Calculated properties

Compound	Symmetry	System	Theory	Remark	Result
short-circuited metal-insulator-metal stack of hexagonal wurtzite Al0.67Sc0.33N(0001) with IrO2-terminated SrIrO3(001) on both sides	-	8 cation planes thick, ordered alloy with zigzag chains of the rarer cation, cubic perovskite SrIrO3 strained to fit the film, single domain, polarity named as it started, at the interface that the polarization points toward	r²SCAN+rVV10	not checked against measurements; the electrode is strained by up to 5.1%; the film didn't stay uniform, so its phase and any polarization are only the starting ones; an electrode reconstructed; an interface reacted	distance from the film's outermost cations to the electrode's first plane 1.87 Å; buckling of the electrode's first plane 0.50 Å; Bader charge of the nearer half of the electrode -5.69 e/nm²; mean Bader charge of the film's outermost N -2.13 e; greatest height of the film's N beyond its outermost cations -0.22 Å
P at the Σ11 symmetric tilt grain boundary of bcc Mo with boundary plane (113) and tilt axis [1-10]	-	areal solute density 1/0.99 nm⁻²	PBEsol	only its sign in r2SCAN was checked against measurements	Rice-Wang change in the work of separation per solute atom (negative if embrittling) (solute at its most stable site on either fracture surface) -0.68 eV
MoSi2	I4/mmm	Os on Si's site, rich limits set by the pure elements or spontaneous vacancies, ignoring other compounds	PBEsol on r²SCAN geometries	not checked against measurements; may not be converged with the cell's size	solution energy (Mo-rich, Os from bulk Os) 3.28 eV; solution energy (Si-rich, Os from bulk Os) 4.19 eV
amorphous InZnO_x (In/Zn = 5/1)	-	O atom (bonded to 4 In; 3.70 Å from the defect) at an O vacancy (charge +2; the missing O was bonded to 3 In; nearest metals In at 2.2 Å, In at 2.4 Å, In at 2.7 Å, Zn at 2.9 Å and In at 3.4 Å)	r2SCAN	such values missed their lab check; a learned potential made the glass	quadrupole coupling C_Q of ¹⁷O 1.43 MHz; field-gradient asymmetry η 0.50
platinum dialuminide (PtAl2)	Fm-3m	fluorite structure, P = −2 GPa, (001)[110] shear, remaining stress components relaxed, shear stress and strain measured from the hydrostatically stretched reference	r2SCAN	past the first instability in r2SCAN	true shear stress (at 14% shear strain) 6.46 GPa; true shear stress (at 17.5% shear strain) 7.56 GPa; true shear stress (at 21% shear strain) 8.43 GPa; true shear stress (at 24.5% shear strain) 9.54 GPa; true shear stress (at 28% shear strain) 10.5 GPa; true shear stress (at 31.5% shear strain) 11.6 GPa
Ca and Ti co-doped wurtzite GaN (8.33% and 8.33% of cation sites, respectively)	-	(0001) film, +2% biaxial strain, Ga40Ca4Ti4N48 SQS cell, homogeneous polarization switching via the h-BN-like structure	LDA	the same calculation in r2SCAN+rVV10 missed its lab check; real films switch at far lower fields	intrinsic coercive field from the path's steepest slope (forward) 28.0 MV/cm; intrinsic coercive field from the path's steepest slope (backward) 26.6 MV/cm
amorphous InGaO_x (In/Ga = 1/5)	-	O atom (bonded to 3 Ga at 1.85 to 2.10 Å) (the higher in coupling of 2 such), non-defective cell, melt-quench realization 6	r2SCAN	such values missed their lab check; a learned potential made the glass	quadrupole coupling C_Q of ¹⁷O 4.41 MHz; field-gradient asymmetry η 0.46
amorphous GaZnO_x (Ga/Zn = 1/2)	-	O atom (bonded to 1 Ga and 2 Zn at 1.83 to 1.97 Å), non-defective cell, melt-quench realization 5	HSE06 on r²SCAN geometries	such values missed their lab check; a learned potential made the glass; the sign means little, as η is near 1	quadrupole coupling C_Q of ¹⁷O 4.36 MHz